Computed values

Tl2CuVSe4 (C2221); r2SCAN+rVV10; crystal density: 6.78 g cm⁻³; crystal binding energy relative to isolated atoms: 3.66 eV atom⁻¹